Simulation summary

We ran r2SCAN+rVV10 on a neutral P atom on C's site in H-capped 4H-SiC(0001̄) (in-plane supercell area of 0.98 nm²) and found that its mean length of the P atom's bonds to the host (in the top atomic layer) is 2.24 Å and its mean length of the P atom's bonds to the host (in the top atomic layer, without that site's H) is 2.20 Å. When a neutral P atom on Si's site in H-covered Si(001)-2×1, strained by −3.0% in its plane (2.22 nm² cell) is calculated with r2SCAN+rVV10, the average P–host bond length for P in the sixth atomic layer is 2.31 angstrom, the mean length of the P atom's bonds to the host (in the ninth atomic layer) is 2.31 Å and the mean length of the P atom's bonds to the host (in the top atomic layer, without that site's H) is 2.30 Å. We ran r2SCAN+rVV10 on a neutral P atom on Ge's site in clean Ge(001)-2x1 with its in-plane lattice constant changed by −3.0% (A = 1.20 nm² per surface cell) and found that its mean P–host bond length with P in the top atomic layer is 2.39 angstrom, its average phosphorus–host bond length (phosphorus in the second atomic layer) is 2.38 angstrom, its mean length of the P atom's bonds to the host (in the third atomic layer (between the dimer rows)) is 2.40 Å, its mean length of the P atom's bonds to the host (in the third atomic layer (under a dimer row)) is 2.36 Å, its mean length of the P atom's bonds to the host (in the fourth atomic layer (between the dimer rows)) is 2.41 Å and its mean length of the P atom's bonds to the host (in the fourth atomic layer (under a dimer row)) is 2.37 Å. We ran r2SCAN+rVV10 on a neutral P atom on Si's site in clean Si(001)-(2×1) with a top layer of Sb (A = 2.36 nm² per surface cell) and found that its average phosphorus–host bond length (phosphorus in the second atomic layer) is 2.47 angstrom, its mean length of the P atom's bonds to the host (in the third atomic layer (between the dimer rows)) is 2.36 Å, its mean length of the P atom's bonds to the host (in the fourth atomic layer (between the dimer rows)) is 2.36 Å, its mean length of the P atom's bonds to the host (in the fourth atomic layer (under a dimer row)) is 2.33 Å, its average P–host bond length for P in the sixth atomic layer is 2.35 angstrom and its mean length of the P atom's bonds to the host (in the ninth atomic layer) is 2.35 Å.